We ran r2SCAN+rVV10 on Mg4AuIn2 (I4/mmm, No. 139) and found that its shear modulus is 25 GPa and its E-modulus is 65 GPa. When Cu6Hg3Sb4S12 (R3) is calculated with r2SCAN, the shear modulus is 24 GPa and the E-modulus is 64 GPa. When Cu2CdSnSeS3 (Cm) is calculated with r2SCAN+rVV10, the shear modulus is 24 GPa and the E-modulus is 64 GPa. When Fe2Ga2Se5 (C2/m, No. 12) is calculated with r2SCAN+rVV10, the shear modulus is 21 GPa and the E-modulus is 53 GPa. We ran r2SCAN+U+rVV10 on Zn2V4O9 (P-1, No. 2) and found that its shear modulus is 81 GPa and its E-modulus is 216 GPa. When V5Ge (P-3c1) is calculated with r2SCAN, the shear modulus is 76 GPa and the E-modulus is 202 GPa. We ran r2SCAN on LiRu3Al4 (Im-3m, No. 229) and found that its shear modulus is 114 GPa and its E-modulus is 282 GPa. We ran r2SCAN on LiCdBO3 (P-6, No. 174) and found that its shear modulus is 30 GPa and its E-modulus is 81 GPa. When alpha-Ti2Be17 is calculated with r2SCAN, the shear modulus is 157 GPa and the E-modulus is 337 GPa. When LaRhO3 (Cmcm, No. 63) is calculated with r2SCAN, the shear modulus is 81 GPa and the E-modulus is 214 GPa. When SnBrCl (Pnma) is calculated with r2SCAN, the shear modulus is 8 GPa and the E-modulus is 19 GPa. When ZrNbTe4 (C2/m, No. 12) is calculated with r2SCAN+D4, the shear modulus is 20 GPa and the E-modulus is 48 GPa. When CuAsTe (Pnma, No. 62) is calculated with r2SCAN+rVV10, the shear modulus is 23 GPa and the E-modulus is 61 GPa. When La5Nb2O12 (C2/m, No. 12) is calculated with r2SCAN, the shear modulus is 56 GPa and the E-modulus is 148 GPa. When Ni3Pt (Pmmm) is calculated with r2SCAN, the shear modulus is 93 GPa and the E-modulus is 245 GPa. When V6NiGa (Pm-3, No. 200) is calculated with r2SCAN, the shear modulus is 92 GPa and the E-modulus is 239 GPa.